Task: estimate the r2SCAN+rVV10 result for trigonal Cl2 N1 Zr2 (P-3m1).
Answer: mass per unit volume 4.97 g/cm^3, decomposition energy (negative if stable) -3 meV/atom, cohesion energy 5.91 eV per atom and electronic DOS g(EF) 0.21 per eV per atom

Q: What does r²SCAN give for MgGa3 (Pm-3m)?
A: The mass per unit volume is 5.45 g/cm^3, the cohesion energy is 2.60 eV per atom and the electronic DOS g(EF) is 0.299 per eV per atom.